At the rev-vdW-DF2 level, Ru(CH2CHCHCH2)(PhEt) adsorbed on Ru(0001) (PhEt: ethylbenzene) shows a shortest bond from adsorbate Ru to surface Ru of 2.48 Å, a shortest bond from adsorbate C to surface Ru of 2.17 Å, a longest Ru-C bond length within the adsorbate of 2.44 Å, a longest C-C bond length within the adsorbate of 1.52 Å, a Ru-H bond length within the adsorbate of 1.89 Å and a C-H bond length within the adsorbate of 1.16 Å.

According to DD-PBE0, interstitial F in amorphous In-Ga-Zn oxide (In:Ga:Zn = 1:1:4) (at a site where it rests at charge -1 as a fluoride ion, with F bonded to Zn at 2.01 Å, In at 2.40 Å, Zn at 2.49 Å, In at 2.57 Å, Fermi level at the conduction band minimum, against ½F2) (remark: a learned potential made the glass; not checked against measurements; one site in one model) has a formation energy (charge -1) of -3.13 eV.

At the HSE06 level, a Mg_Hf center in monoclinic HfZrO4 (Pc, no. 7) (N↑ − N↓ equivalent to 0 μB at q = 0 and 1 μB at q = -1) (remark: the same atoms are lower as another defect; one charge is never the lowest (negative U); one vibration describes it poorly; from an extrapolated curve; such barriers missed their lab check, and real ones can be far lower) shows a classical capture barrier from the configuration-coordinate curves (electron capture at charge 0) of 0.02 eV and a Marcus capture barrier (electron capture at charge 0) of 0.00 eV.

At the ωB97M-V/SMD//B3LYP-D4 level, the aqueous reaction H2O + H16Si10 (SMILES [SiH2]1[SiH]2[SiH2][SiH]3[SiH2][SiH]1[SiH2][SiH]([SiH2]2)[SiH2]3) → H18OSi10 (SMILES O[SiH]1[SiH2][SiH]2[SiH2][SiH]([SiH3])[SiH2][SiH]([SiH2]1)[SiH2]2) (1 M in pure H2O, no dissociation, no explicit solvent waters) (remark: checked against only a few measurements) shows a Gibbs energy of reaction at 25 °C of -21.1 kJ/mol and an electronic energy of reaction of -39.2 kJ/mol.

According to HSE06, Pd on Sn's site in rutile SnO2 (P42/mnm) (remark: less sure for a partly filled d or f shell; the host's gap may be too narrow) has a transition level above valence band (+1/0) of 0.21 eV and a transition level below conduction band (+1/0) of 2.65 eV.

At the r2SCAN level, cubic Ta (Im-3m, no. 229) (strained along the (110) plane normal, no lateral cell relaxation) (remark: past the first instability in r2SCAN) shows a volume change (at 27% tensile strain) of 27.0 %, a volume change (at 30% tensile strain) of 30.0 %, a volume change (at 33% tensile strain) of 33.0 %, a volume change (at 36% tensile strain) of 36.0 % and a volume change (at 39% tensile strain) of 39.0 %.

At the BEEF-vdW on rev-vdW-DF2 geometries level, an ordered monolayer of the phosphonic acid C10H6F17O3P (R-PO(OH)2 → RPO3H* + ½ H2, R = 1H,1H,2H,2H-perfluorodecyl) on bare W(110) (2.36 molecules per nm², 1 per cell) (remark: not checked against measurements) shows a reaction energy per molecule (from the uncoated surface and the gas, negative if favourable) of -2.85 eV and a work function of the uncoated surface of 5.05 eV.

At the r2SCAN on r2SCAN+rVV10 geometries level, a surface Ge atom (bonded to H and 2 Ge, and to Zn of the adsorbate; 0.2 Å above the adsorbate-free surface's top heavy atom) beside reacted ZnEt2 (split into C2H5Zn (on Ge) and C2H5 (on Si)) on H/Si0.5Ge0.5(100)-(2×1) with two H per dimer, one on each atom (coverage = 0.82/nm2) (remark: one random arrangement of the alloy; other products may be lower) shows a Bader charge of Ge (ground state) of 0.16 e and a Bader charge of Ge (with the core hole, counting its charge) of -0.08 e.

According to ωB97M-V//ωB97X-D3(BJ), gaseous AsOCl2 (name: dichlorooxoarsenic) (remark: spin-contaminated) has a Cl 3p share of the orbital emptied by vertical ionization of 43 %, a As 4p share of the orbital emptied by vertical ionization of 23 %, a As 4s share of the orbital emptied by vertical ionization of 19 %, a O 2p share of the orbital emptied by vertical ionization of 13 % and a root-mean-square radius of the orbital emptied by vertical ionization of 1.9 Å.

According to HSE06 on r2SCAN geometries, an O atom (bonded to 3 In and 1 Zn; 3.47 Å from the defect) at an O vacancy (charge 0; the missing O was bonded to 2 In and 2 Zn; nearest metals In at 1.7 Å, Zn at 1.8 Å, In at 2.4 Å, Ga at 3.0 Å and Zn at 3.5 Å) in amorphous InGaZnO4 (remark: such values missed their lab check; a learned potential made the glass; includes a lasting rearrangement of the glass) has a quadrupole coupling C_Q of ¹⁷O of 1.63 MHz.

At the r2SCAN+rVV10 level, a W_As center in α-As2Te3 (4i site, CN = 6 (Te), mean d = 2.87 Å) (remark: this charge state isn't settled) shows a distance from the W atom to its nearest neighbour, Te (charge +3) of 2.54 Å, a displacement of the W atom from the lattice site (charge +3) of 0.01 Å, a distance from the W atom to its nearest neighbour, Te (charge +2) of 2.66 Å, a displacement of the W atom from the lattice site (charge +2) of 0.12 Å, a distance from the W atom to its nearest neighbour, Te (charge +1) of 2.73 Å and a displacement of the W atom from the lattice site (charge +1) of 0.15 Å.

At the r2SCAN with semicore states level, a Ga atom (bonded to 5 O at 1.87 to 2.08 Å) in amorphous Ga-Zn-O with Ga:Zn = 1:2 (defect-free, melt-quenched sample 1) (remark: such values missed their lab check; a learned potential made the glass) shows a quadrupole coupling C_Q of ⁷¹Ga of -11.9 MHz.

According to r2SCAN, ordered B-for-Ga substitution (1 per 8 Ga sites) in GaAs (F-43m, no. 216) (Ga7BAs8 (F-43m), uncharged cell, stretched in the [111] direction with all other strains free to relax) has a distance between the B-As neighbours that the load stretches most (at 0% tensile strain) of 2.214 Å, a distance between the B-As neighbours that the load stretches most (at 1% tensile strain) of 2.234 Å, a distance between the B-As neighbours that the load stretches most (at 2.5% tensile strain) of 2.269 Å, a distance between the B-As neighbours that the load stretches most (at 5% tensile strain) of 2.343 Å, a distance between the B-As neighbours that the load stretches most (at 7.5% tensile strain) of 2.448 Å and a distance between the B-As neighbours that the load stretches most (at 8.8% tensile strain) of 2.617 Å.

According to HSE06 on r2SCAN+rVV10 geometries, the rock-salt phase of AlN containing 18.8 at.% Zn (cation basis) with a compensating N-site vacancy fraction of 6.25% (zero stress, one Al39Zn9N45 special quasirandom structure (SQS)) (remark: this method missed its lab check) has a theoretical band gap (counting any defect levels) of 2.78 eV.

At the optB88-vdW//rev-vdW-DF2 level, Ti(N(CH3)2)4 adsorbed on Si-terminated C54-TiSi2(111) precovered with 17.6 Ti per nm² (slab area 1.82 × 10⁻¹⁴ cm² per cell) (remark: the same calculation in rev-vdW-DF2 missed its lab check on clean surfaces; the program warned about an electronic state) shows an adsorption energy (negative if bound) of -3.40 eV.

According to PBE0-D3(BJ)//ωB97X-D3(BJ), the reaction GaFBr2(g) + e⁻ → GaFBr⁻(g) + Br(g) (remark: not checked against measurements) has a thermochemical threshold energy at 0 K of 0.54 eV.

At the LDA level, layered hexagonal (held flat) AlN with Lu on 8.33% of the cation sites (clamped to the wurtzite phase's (0001) plane at 0% biaxial strain, one quasi-random Al44Lu4N48 cell) (remark: not checked against measurements) shows a lattice constant a of 3.140 Å and a lattice constant c of 4.416 Å.

According to PBEsol on HSE06 geometries, Au on Si's site next to N on Si's site in diamond cubic Si (Fd-3m) (charge -1, spin 1/2, about Cs symmetry, nucleus: Au with 3 Si at 2.36 to 2.38 Å, part of the defect and with the most spin) has a net spin on the atom (in its Voronoi cell) of 0.168 electrons.

According to DD-RSH-CAM, Pd on Ga's site in wurtzite GaN (P63mc) has a zero phonon line (hole capture at charge -1) of 2.39 eV, a relaxation energy (hole capture at charge -1) of 0.55 eV, a mean phonon energy (hole capture at charge -1) of 59 meV, a lower bound on the Huang Rhys factor (hole capture at charge -1) of 9.3, a classical barrier to nonradiative capture (hole capture at charge -1) of 1.55 eV and an emission peak if radiative (hole capture at charge -1) of 1.84 eV.

According to harmonic transition-state theory on rev-vdW-DF2, Mo(NH2)I* → MoI* + NH2* on the Mo/N-terminated β-Mo2N(001) surface (remark: this method missed its lab check on barriers; the program warned about an electronic state) has a log10 of the forward rate constant in s⁻¹ (200 °C) of 1.0, a log10 of the forward rate constant in s⁻¹ (300 °C) of 3.1 and a log10 of the forward rate constant in s⁻¹ (400 °C) of 4.6.

According to PBE0-D3(BJ)//ωB97X-D3(BJ), the gas-phase dissociative ionization e⁻ + NbMe5 → NbMe4⁺ + CH3 + 2 e⁻ (remark: not checked against measurements) has a thermochemical threshold energy at 0 K of 7.95 eV.

At the ωB97X-D3(BJ) level, an intermediate of the gas-phase oxidative addition Ru(PhEt) + H2 → RuH2(PhEt) (triplet, with both the old and the new bonds; PhEt: ethylbenzene) shows a H-H distance (bond that the reaction breaks) of 0.88 Å, a H-H Mayer bond order (bond that the reaction breaks) of 0.61, a Ru-H distance (shorter bond that the reaction forms) of 1.74 Å, a Ru-H Mayer bond order (shorter bond that the reaction forms) of 0.38, a Ru-H distance (longer bond that the reaction forms) of 1.76 Å and a Ru-H Mayer bond order (longer bond that the reaction forms) of 0.41.

At the r2SCAN+rVV10 level, the reaction O(surface) + 2 HF(g) → 2 F(surface) + H2O(g) on fluorinated ZrO2(-111) (monoclinic, rearranged, with F) following O → 2 F substitution at 1.5 sites/nm² (periodic surface cell, 1.33 nm² in area) (remark: not checked against measurements; a rebuilt layer, which a real surface needn't reach) shows a mean reaction energy (from zero up to this coverage) of -1.29 eV and a mean reaction energy (from 0.8 per nm² up to this coverage) of -1.26 eV.

At the ωB97M-V//ωB97X-D3(BJ) level, gaseous CoCp(CO) (name: carbonyl(cyclopentadienyl)cobalt) (remark: not checked against measurements; the double hybrid and the other functionals disagree; spin-contaminated; an electronic state is unsure) shows a vertical electron affinity of 0.36 eV.